First-principles data

| Formula | Symmetry | Method | Remark | net magnetic moment μ [Bohr magnetons per atom] |
|---|---|---|---|---|
| tetragonal Au3Cd | I4/mmm, no. 139 | r2SCAN | - | 0.00 |
| orthorhombic Mn5P2Se2 | Pccm, no. 49 | r2SCAN | - | 0.00 |
| tetragonal NiNb2O6 | P4_2/mnm, no. 136 | r2SCAN | - | 0.00 |
| orthorhombic La2Mn2O7 | Cmc2_1, no. 36 | r2SCAN | the magnetic order is undecided | 0.00 |